{"compound": "Cu (fcc) sigma-9 (221)[1-10] symmetric tilt boundary containing Te", "system": "1 solute atom per 0.77 nm²", "method": "r²SCAN", "remark": "not checked against measurements", "solute energy at the most stable free-surface site on either side of the fracture, relative to substitutional solution in bulk Cu (negative = segregates) [eV]": -3.22}